ordered W$_{0.5}$Mo$_{0.5}$B$_{2}$ in R3m, #160 / DFT (r2SCAN) / bulk elastic modulus 324 GPa
V3GaB8 in P-6m2 / DFT-PBEsol / net magnetization 0.00 μ_B/atom
Li2Ti3N4 in R-3m / DFT (r2SCAN) / lowest principal plasma energy 1.10 eV / intermediate-to-maximum principal plasma frequency ratio 1 / α$_{sol}$ (flat surface) 48 % / light transmittance τ$_{v}$ of a layer of thickness 10 nm under daylight illumination 75 % / −ε$_{1}$/ε$_{2}$ at 633 nm 0.00 / spectral reflectance at 633 nm 23 %
BiGeTe3 in R-3, temperature: 900, bands: hse06 / Boltzmann transport with scattering in proportion to the density of states (r²SCAN's bands fitted to HSE06's, with spin-orbit coupling) / undoped Seebeck coefficient at 900 K (scattering rate proportional to the DOS) -116 μV/K
Ca$_{2}$Ge$_{3}$O$_{8}$ in C2/m, #12, temperature: 300 / hybrid DFT (HSE06) / κ$_{L}$ along the highest-κ$_{L}$ direction (BTE, HSE06, 300 K) 9.97 W m⁻¹ K⁻¹ / average lattice thermal conductivity without isotope scattering at 300 K from the Boltzmann transport equation using HSE06 7.59 W m⁻¹ K⁻¹ / fraction of the scattering of heat-carrying phonons arising from four-phonon (4ph) processes in an HSE06 Boltzmann transport calculation at 300 K 5.9 % / MFP below which phonons contribute 50% of κ$_{lat}$ at 300 K (HSE06, BTE) 41.4 nm / phonon thermal conductivity along a at 300 K from the BTE with HSE06 force constants 7.29 W m⁻¹ K⁻¹ / HSE06-BTE κ$_{l}$ ∥ b at 300 K 6.01 W m⁻¹ K⁻¹
ordered Mg$_{0.5}$Zn$_{0.5}$O in P3m1, #156 / ensemble Monte Carlo (on r²SCAN's valleys corrected by HSE06) / electron v$_{d}$,max 2.68 10⁷ cm/s / field required for 90% of maximum electron velocity 340 kV/cm / electron drift mobility in the field direction from Monte Carlo simulation 380 cm²/(V s) / electron ⟨E⟩ at 300 kV/cm 0.220 eV / electron ⟨v⟩ over the first 50 nm travelled at F = 300 kV/cm 2.04 10⁷ cm/s / electron drift velocity at 300 kV/cm 2.20 10⁷ cm/s
AlBaGa$_{3}$N$_{6}$Th in P1, #1, (010) surface plane / DFT-PBEsol / surface energy σ 1.22 J m⁻²
BiS$_{3}$Sb in Pnma, #62 / G0W0 with spin-orbit coupling / calculated band-gap energy 1.43 eV
Be$_{2}$MgN$_{2}$ in P$\bar{3}$m1, #164, (01$\bar{1}$1) surface plane / DFT (r2SCAN) / IP 4.10 eV
Ba$_{3}$GaH$_{2}$N$_{3}$ in P2$_{1}$, #4 / r²SCAN with the gap of HSE06, with independent particles / extinction coefficient κ of the film at a wavelength of 193 nm 1.41 / n (film, λ = 193 nm) 2.20
SSe$_{2}$Sn$_{3}$ in Pnma, #62 / r²SCAN+rVV10 with the gap of HSE06, with independent particles / extinction coefficient κ of the film at a wavelength of 365 nm 2.25 / n (film, λ = 365 nm) 3.52
delafossite cuprous aluminate in R$\bar{3}$m, #166, temperature: 300, grain: 20, mass of: Al, mass: 45.0 / Boltzmann equation in r²SCAN+U, with Al's mass set to 45 / κ$_{C}$/(κ$_{P}$ + κ$_{C}$) at T = 300 K (phonon BTE, r2SCAN+U, mass substitution on one element) 0.33 % / proportion of heat-carrying phonon scattering caused by 4-phonon interactions at 300 K (Peierls-Boltzmann equation, r2SCAN with a Hubbard U correction, one element assigned a different mass) 10.3 % / mean free path Λ$_{50}$ at which the normalised cumulative κ$_{lat}$ reaches 0.5 (r²SCAN+U BTE, one element's mass modified, T = 300 K) 109.0 nm / a-axis lattice thermal conductivity at 300 K (BTE, r2SCAN+U, atomic mass of one element modified) 46.22 W m⁻¹ K⁻¹ / lattice thermal conductivity along the b axis at 300 K (BTE, r2SCAN+U) with the atomic mass of one element modified 46.22 W m⁻¹ K⁻¹ / κ$_{ph}$ ∥ c (300 K, phonon BTE, r2SCAN+U, mass of one atomic species changed) 72.88 W m⁻¹ K⁻¹